Q: What does HSE06 ΔSCF on r2SCAN+rVV10 geometries give for an F atom (in ClF, which has no bond to the surface; bonded to Cl; accepting an H bond from O) of reacted ClF3 (split into ClF2 (on Hf) and F (on Hf)) on hydroxylated ($\bar{1}$11) surface of monoclinic HfO$_2$ with 2.3 terminal and 2.3 bridging OH groups per nm² (coverage = 0.76/nm2) (remark: not checked against measurements; other products may be lower; less sure, as electrons probably drifted into a level that the hole pulls down)?
A: The F 1s core-electron binding-energy shift relative to molecular ClF$_3$ in the gas phase, F bound to Cl, mean over 3 atoms is -2.72 eV.